Computed values

Q: What does PBEsol give for a sulfur-on-selenium substitution (S_Se) (site 1 of 2) in La6SnP2Se3 [P-1] (sublattice concentration 1/9)?
A: The density of states within about 0.4 eV of the Fermi energy is 0.395 states/eV per atom.